crystal & system & functional & remark & quadrupole coupling C_Q of ¹⁷O [MHz] \\
\hline
amorphous InGaZnO$_{4}$ cooled from the melt at 3 K/ps & O atom (bonded to 1 In and 3 Zn; 3.48 Å from the defect) at interstitial H (charge +1; as a hydroxyl; nearest metals Zn at 2.4 Å, In at 2.7 Å, Zn at 2.9 Å, Ga at 3.0 Å and Zn at 3.0 Å) & LAK on r²SCAN geometries & such values missed their lab check; a learned potential made the glass; includes a lasting rearrangement of the glass & -1.72 \\